Computed values

monoclinic Sc6InBi2S3 (space group C2/m, no. 12) by MACE-MPA-0 (machine-learned potential) => volume 22 Å³/atom
hexagonal MoSe2 (space group P-6m2, no. 187) by r2SCAN+rVV10 => lowest optical phonon at the zone centre (negative if imaginary) 167.5 cm⁻¹
hexagonal SrMn2H6 (space group P6/mmm, no. 191) by r2SCAN+SOC => net magnetic moment 0.8 μB/atom
rock-salt BaO, under 2 GPa pressure by HSE => calculated band gap 3.2 eV; vs experimental value: BaO (Fm-3m) at ambient pressure: band gap = 4.2 eV (single crystal)
W2Cu (space group Fmmm), on the lattice of W2Ag by LDA (VWN) => density of states within about 0.2 eV of the Fermi level 0.731 states/eV per atom, mean Fermi velocity 4.638 10⁵ m/s
orthorhombic Pb3Ge2Sn (space group Imm2, no. 44) by LDA => formation energy 0.2 eV/atom
HgMgS2 (space group P3m1) by GGA-PBEsol => elastic Debye temperature 209.2 K
monoclinic InAl2S3 (space group C2/m, no. 12) by LDA (remark: doubtful) => mean electron effective mass 0.40 m_e
MgY2SiO6 (space group I4/m) by WC (remark: doubtful) => hole mass (harmonic mean over directions) 2.447 m_e
orthorhombic ZrTiPbS2 (space group Cmcm, no. 63) by GGA-PBEsol => volume 20 Å³/atom
orthorhombic Al3GaC2O2 (space group Fmm2, no. 42), uniaxial [010] strain of -1.6% by r²SCAN => volume 11 Å³/atom
orthorhombic La4O4TeS (space group Cmmm, no. 65) by r²SCAN => mean electron effective mass 0.75 m_e
rhombohedral CaCd2Zn2Te5 (space group R3m, no. 160), uniaxial [0001] strain of +1.5% by HSE (remark: without LO-TO splitting) => highest zone-center phonon frequency 227 cm-1
trigonal Ba2SrS3 (space group P-3m1, no. 164) by GGA-PBEsol => elastic Debye temperature 274.3 K
tetragonal CuZn3 (space group I4/mmm, no. 139) by HSE => calculated band gap 0.0 eV
trigonal SrMgO2 (space group P3121, no. 152) by GGA-PBEsol => elastic constant C13 56.60 GPa, elastic constant C33 141.8 GPa, elastic constant C44 36.33 GPa, Poisson's ratio (Hill average) 0.315, longitudinal speed of sound in a polycrystal 6.050 km/s, transverse speed of sound in a polycrystal 3.144 km/s
ilmenite-type MgTiO3, (11-20) biaxial strain, ε∥ = +3%, ε⊥ = 0 by BEEF-vdW => energy relative to the unstrained cell 18.83 meV/atom, mean in-plane stress, positive in tension 9.208 GPa
tetragonal Hf3ScTa4Ga4 (space group I4mm, no. 107) by PET-OMat-S (machine-learned potential) => highest zone-centre vibration of the computed cell 228.1 cm⁻¹, energy of mixing from ScTaGa and HfTaGa in the P4/nmm structure 4.484 meV/atom
orthorhombic Ag2InF5 (space group Immm, no. 71) by r2SCAN+D3(BJ)-ATM => volume 15 Å³/atom
hexagonal HgCdSSe (space group P63mc, no. 186) by AM05 => volume 27 Å³/atom
tetragonal CaMgSe2 (space group P4/mmm, no. 123) by HSE (remark: doubtful: it includes the strain energy of another functional's geometry) => energy relative to the R-3m structure 46.64 meV/atom
tetragonal ScTi2Al4 (space group I4/mmm, no. 139) by r²SCAN => volume 17 Å³/atom
tetragonal LaZnN (space group P42/mmc, no. 131), using the LaNiN cell parameters by r²SCAN => resistivity times mean free path, ρλ (along c) 18.24 10⁻¹⁶ Ω m²
Cu2HgSnS4 (space group I-42m), -0.75% biaxial strain in the (001) plane by GGA-PBEsol => lowest optical phonon at the zone centre (negative if imaginary) 45.17 cm⁻¹